First-principles data

## Ti5Ru4Ga [P4/mmm, no. 123], neutral ruthenium vacancy (site 1 of 2), pure-element reservoirs, 40-atom supercell
hybrid DFT (HSE06) results
remark: doubtful: it includes the strain energy of another functional's geometry
formation enthalpy: 3.12 eV

## Ti4AgCu3Al4 [Amm2, no. 38], neutral aluminum vacancy (next to 1 Ag, 2 Al, 3 Cu and 6 Ti), pure-element reservoirs, 36-atom supercell
r2SCAN+rVV10 results
formation enthalpy: 2.64 eV